Al2WO6 (space group P42/mnm) by r2SCAN+SOC -> thermopower of the undoped material at 900 K assuming DOS-proportional scattering -411 μV/K
copper indium sulfide (space group R3m, #160) by HSE06+SOC -> thermopower of the undoped material at 300 K assuming DOS-proportional scattering -96 μV/K, thermopower of the undoped material at 600 K assuming DOS-proportional scattering -83 μV/K, thermopower of the undoped material at 900 K assuming DOS-proportional scattering -79 μV/K
W2MoSe4S2 (space group P3m1, #156) by r2SCAN+SOC (remark: The undoped crystal's own electrons and holes change the coefficient by 10 μV/K or more up to 10¹⁸ per cm³ at 600 K and up to 10¹⁹ at 900 K, and the second set's often at heavier doping and lower temperature too. Those values, of which some even have their sign reversed, hang on the gap, and on giving electrons and holes the same relaxation time. r2SCAN usually makes a gap too narrow. HSE06 gives these bands a gap of 0.84 eV) -> thermopower of the undoped material at 300 K assuming DOS-proportional scattering -124 μV/K
ThGa2 (space group P6/mmm) by HSE06+SOC -> thermopower of the undoped material at 300 K assuming DOS-proportional scattering -6 μV/K, thermopower of the undoped material at 600 K assuming DOS-proportional scattering -12 μV/K, thermopower of the undoped material at 900 K assuming DOS-proportional scattering -11 μV/K
Zr2NiP2 (space group P63/mmc) by HSE06+SOC -> thermopower of the undoped material at 300 K assuming DOS-proportional scattering -2 μV/K, thermopower of the undoped material at 600 K assuming DOS-proportional scattering -6 μV/K, thermopower of the undoped material at 900 K assuming DOS-proportional scattering -8 μV/K
Ba2Mg2Sb3 (space group C2/m) by HSE06+SOC -> thermopower of the undoped material at 300 K assuming DOS-proportional scattering -7 μV/K
SrInAs (space group Pnma, #62) by HSE06+SOC -> thermopower of the undoped material at 300 K assuming DOS-proportional scattering 5 μV/K
BaAu2SnSe3S (space group P1, #1) by HSE06+SOC -> thermopower of the undoped material at 600 K assuming DOS-proportional scattering -88 μV/K